Crystal, Case, Method, Remark, Result
amorphous oxide with a metal composition of In:Ga:Zn = 1:1:4, "In atom (bonded to 5 O; 3.03 Å from the defect) at an O vacancy holding one H (charge +1; as H on metal; the missing O was bonded to 1 In and 2 Zn; nearest metals Zn at 1.7 Å, Zn at 1.7 Å, Zn at 2.8 Å, In at 3.0 Å and In at 3.3 Å)", r²SCAN, "such values missed their lab check, which had only other elements; a learned potential made the glass; includes a lasting rearrangement of the glass", nuclear quadrupole interaction constant C_Q(¹¹⁵In) 229 MHz; quadrupolar asymmetry parameter η_Q 0.26
reaction Ti(C6H6)2* → Ti(cyclo[CCHCHCHCHCH])(C6H6)* + H* on Si-terminated C54-TiSi2(111) precovered with 3.9 N(CH3)2 per nm², slab cell with a surface area of 1.82 nm², RPBE//rev-vdW-DF2, "the surface itself rearranges; the layer rearranges into a higher form than its reference, and a lower one may exist; the search may have missed a lower arrangement of the layer; the reactant is unbound in this method, so this means little", "E_TS − E_IS, with the adsorbed reactant as initial state 3.56 eV"